Calculations on the neutral Va$_\text{Rh}$ defect in SrRh$_2$SiGe (space group #107) (25-site supercell) with DFT-HSE06 yield a density of states within about 0.4 eV of the Fermi level of 0.254 states/eV per atom. Calculations on Cu3SiTe4 (space group I-42m) with DFT-PBEsol yield a density of states within about 0.4 eV of the Fermi level of 0.419 states/eV per atom. With DFT (LDA), we obtain for the Au$_\text{Sn}$ defect in D019 Ti$_3$Sn (sublattice concentration 1/6) a density of states within about 0.4 eV of the Fermi level of 1.285 states/eV per atom. Calculations on the Al$_\text{Si}$ defect in yttrium copper silicide Y$_2$Cu$_3$Si (space group #25) (sublattice concentration 1/4) with DFT-r2SCAN yield a density of states within about 0.4 eV of the Fermi level of 0.539 states/eV per atom.